Calculated properties

the gas-phase dissociative electron attachment e⁻ + SnH2(OMe)2 → SnH(OMe)2 + H⁻
functional: CCSD(T)//ωB97X-D3(BJ)
remark: not checked against measurements
thermochemical threshold at 0 K: 2.40 eV

amorphous InGaZnO4 of low density (4.75 g/cm³), In atom (bonded to 5 O; 3.30 Å from the defect) at interstitial H (charge -1; as H on metal; nearest metals Ga at 1.5 Å and In at 3.3 Å)
functional: LAK on r2SCAN geometries
remark: such values missed their lab check, which had only other elements; a learned potential made the glass; usually not the lowest form at this charge
C_Q(¹¹⁵In): -182 MHz

one silver atom incorporated on the silicon sublattice in the outermost plane of the silicon-terminated (011) face of IrSi, indexed with b < a < c
functional: RPBE on rescaled rev-vdW-DF2 geometries
remark: the same calculation in rev-vdW-DF2 missed its lab check on pure metals
substitution energy of Ag for Si relative to bulk Ag and bulk Si: 1.75 eV

a-InGaZnO (In:Ga:Zn = 1:1:4), O atom (bonded to 2 In, 1 Ga and 1 Zn; 2.86 Å from the defect) at interstitial H (charge -1; as a hydroxyl; nearest metals Zn at 2.5 Å, In at 2.5 Å, Zn at 2.6 Å, Zn at 2.6 Å and In at 2.7 Å)
functional: HSE06 on r2SCAN geometries
remark: such values missed their lab check; a learned potential made the glass; it may ionize in a larger cell; metals trap two of the electrons, and in HSE06 such forms are almost never as stable as charge +1; includes a lasting rearrangement of the glass
¹⁷O quadrupole coupling constant (C_Q): -2.33 MHz